* Na2W2O7 (space group Cmce): DFT-r2SCAN net moment 0.00 μB per atom
* Al1 O4 P1 (space group I4̄3d): r2SCAN, of the electrons alone, at long wavelengths birefringence 0.000, refractive index 1.462 [measured: Al1 O4 P1 (berlinite): refractive index = 1.529 (at 589 nm, single tabulated index)]